GeSc2SeTe3 in Imm2, orthorhombic by DFT-r2SCAN -> hole effective mass (harmonic mean over directions) 0.417 m_0
Br2CaH12O6 in P321, trigonal by LAK -> hole effective mass (harmonic mean over directions) 1.379 m_0
SnO2, sheet, +2% uniaxial strain in its plane, at right angles to a shortest lattice vector, other dimensions held by vdW-DF2 (remark: doubtful) -> hole effective mass (harmonic mean over directions) 4.126 m_0
zinc-blende InP in F-43m, cubic, biaxial ε_∥ = -1.2%, (001) plane by DFT-r2SCAN -> hole effective mass (harmonic mean over directions) 0.173 m_0; vs expt.: unstrained InP (F-43m): hole mass = 0.64 m_e (density-of-states)